DFT results

| formula | symmetry | case | theory | energy in LDA above the mixture of its competing phases [meV per atom] |
|---|---|---|---|---|
| LaYO3 (lanthanum yttrium oxide) | R3c, rhombohedral | compare: mixture | LDA against the same mixture | 39 |
| V4C2N | C2 | compare: mixture | LDA against the same mixture | 30 |
| ReS6Ta3 | P6322, hexagonal | compare: mixture | LDA against the same mixture | 21 |
| Ir2Si | Pnma, orthorhombic | compare: mixture | LDA against the same mixture | 37 |
| CoLi4O4 | Cmcm, orthorhombic | compare: mixture | LDA against the same mixture | 161 |
| Br5Cs3Sr | C2/c, monoclinic | compare: mixture | LDA against the same mixture relaxed again | 24 |
| AlNaO4Sn | P-6, hexagonal | compare: mixture | LDA against the same mixture | 24 |
| MgPd2Y | Fm-3m, cubic | compare: mixture | LDA against the same mixture | 29 |
| BeMg3Se4 | I-42m, tetragonal | compare: mixture | LDA against the same mixture | 34 |
| Be4N5Re | Cc, monoclinic | compare: mixture | LDA against the same mixture | 30 |
| CaS·2H2O | P4mm, tetragonal | compare: mixture | LDA against the same mixture | 62 |
| Ta8HgSe | P4mm | compare: mixture | LDA against the same mixture | 59 |